Simulation summary

Compound & expt. & Functional & B$_0$ [GPa] \\
\hline
hcp Ti & bulk modulus 108.4 GPa (α (hcp), 293 K) & r2SCAN meta-GGA & 120 \\